Simulation summary

According to HSE06, δ-WN (space group P-6m2) (+2% biaxial strain in the (10-10) plane, other dimensions held) has a lowest optical phonon at the zone centre (negative if imaginary) of 422.0 cm⁻¹.
According to r2SCAN+D3(BJ), rhombohedral Bi2Te3 (+3% uniaxial strain along [11-20], other dimensions held) has a mean distance to the nearest neighbour of 3.101 Å, a shortest distance from Bi to its first shell of neighbours of 3.061 Å and a longest distance from Bi to its first shell of neighbours of 3.281 Å.